With r2SCAN meta-GGA, we obtain for RbLi2VO4 in I-42m, #121 (lattice parameters set to KLi2VO4 values) a lowest optical phonon at the zone centre (negative if imaginary) of 114.9 cm⁻¹, a mean electronic relative permittivity of 3.170, a long-wavelength refractive index (mean over directions) of 1.780 and a birefringence (extraordinary less ordinary index) of 0.047. With r2SCAN meta-GGA, we obtain for Sr2Ga3Al4Si in P-4m2, #115 a formation energy of -0.36 eV/atom. With HSE06 hybrid DFT, we obtain for SrMgAg2 in R-3m, #166 a density of states within about 0.2 eV of the Fermi level of 0.421 states/eV per atom, a mean Fermi velocity of 8.556 10⁵ m/s, a shear modulus (Hill average) of 16.80 GPa, a Young's modulus (Hill average) of 43.06 GPa, an elastic constant C11 of 70.18 GPa and an elastic constant C12 of 30.80 GPa. With r2SCAN+D3(BJ), we obtain for In2S3 in C2/m, #12 a mean electronic relative permittivity of 7.096 and a long-wavelength refractive index (mean over directions) of 2.664. Experimentally, In2S3 (β, I41/amd) has an electronic permittivity of 6.5 (300 K, n-type). Experimentally, In2S3 (γ, P-3m1) has a refractive index of 3.06 (300 K, As-doped). Calculations on YZnCuSi2 in I-4m2, #119 with MS2 yield a formation energy of -0.41 eV/atom. With HSE06 hybrid DFT, we obtain for AlHf4N4 in I4/m (at 16 GPa) a density of states within about 0.2 eV of the Fermi level of 0.317 states/eV per atom. Calculations on RhGeO4 in Cmmm (-1% uniaxial strain along [010]) with MACE-MPA-0 (machine-learned potential) yield a lowest optical phonon at the zone centre (negative if imaginary) of 72.01 cm⁻¹. Calculations on MgHgSe2 in P3m1 with GGA-PBEsol yield a lowest optical phonon at the zone centre (negative if imaginary) of 19.48 cm⁻¹. Calculations on Li2SnO3 in Cmc21, #36 with WC yield a mean electron effective mass of 0.44 m_e. With PET-OMat-S+D3(BJ) (machine-learned potential), we obtain for ordered AlP0.75Sb0.25 in Amm2, #38 a lowest optical phonon at the zone centre (negative if imaginary) of 45.18 cm⁻¹. Calculations on Ti6ZnAl in Pm-3, #200 with r2SCAN meta-GGA yield an electron-phonon coupling constant λ of 0.255 and an electrons' mean free path at 300 K of 4.939 nm. Calculations on ZrTaAlC in P-3m1, #164 with GGA-PBEsol (remark: without LO-TO splitting) yield a highest zone-center phonon frequency of 653 cm-1. With PET-OMat-S (machine-learned potential), we obtain for ZnSb2 in Pna21 a volume of 32.5 Å³/atom. With GGA-PBEsol, we obtain for Na3La3S3Te2Se in Cm, #8 (remark: without LO-TO splitting) a highest zone-center phonon frequency of 222 cm-1. With HSE06 hybrid DFT, we obtain for Gd3ScC in Pm-3m, #221 a calculated band gap of 0.00 eV. With GGA-PBEsol, we obtain for SrPb2Bi in P4/mmm, #123 a lowest optical phonon at the zone centre (negative if imaginary) of 39.02 cm⁻¹. With HSE06 hybrid DFT, we obtain for Sr2ZnCuAs2 in P-6m2, #187 a lowest optical phonon at the zone centre (negative if imaginary) of -64.40 cm⁻¹. With GGA-PBEsol, we obtain for In2Ga4AlP7 in Imm2, #44 (remark: without LO-TO splitting) a highest zone-center phonon frequency of 442 cm-1. Calculations on HfTiAg in P4/nmm, #129 with BLYP yield a calculated band gap of 0.00 eV. With HSE06 hybrid DFT, we obtain for CaRu2GeAs in I4mm, #107 ((100) plane strained biaxially by +1%) (remark: without LO-TO splitting) a highest zone-center phonon frequency of 292 cm-1. With PET-OMat-S (machine-learned potential), we obtain for TaMoRu4Rh2 in P4/mmm, #123 (remark: without LO-TO splitting) a highest zone-center phonon frequency of 217 cm-1. With r2SCAN meta-GGA, we obtain for GaBAs2 in P-4m2, #115 (at p = 6 GPa) a volume of 17.0 Å³/atom. With r2SCAN meta-GGA, we obtain for ordered HgSn0.5Si0.5P2 in I-4, #82 a calculated band gap of 0.78 eV. Calculations on Zr6C3N2 in C2/m, #12 with PET-OMAD-S (machine-learned potential) yield a bulk modulus of 180 GPa.